DFT results

Crystal & Case & Functional & Remark & Initial-state contribution to the O 1s binding energy shift from the average over O atoms in the defect-free film [eV] & O 1s binding energy shift without final-state effects, relative to the same atom in the absence of the defect [eV] \\
\hline
InGaZnO₄ (amorphous, low density, 4.75 g/cm³) & O atom (bonded to 3 In and 1 Zn; to 2 In and 1 Zn without the defect; 3.22 Å from the defect) at interstitial H (charge -1; as H on metal; nearest metals Zn at 1.7 Å, In at 1.8 Å, Zn at 2.9 Å, In at 3.2 Å and Ga at 3.3 Å) & DFT-r2SCAN & not checked against measurements; a learned potential made the glass; usually not the lowest form at this charge; without the cell's charged background, about 0.2 eV higher per unit of positive charge; with the core hole its sign may differ & -0.28 & 0.31 \\